r2SCAN+rVV10 predicts that Ag8Cd3AuGe4Te12Se4 (space group Cm, #8) has a volume of 29.8 Å³/atom.
DFT (r2SCAN) gives the yttrium iron silicide YFe2Si2 (space group I4/mmm, #139) a volume of 15.6 Å³/atom.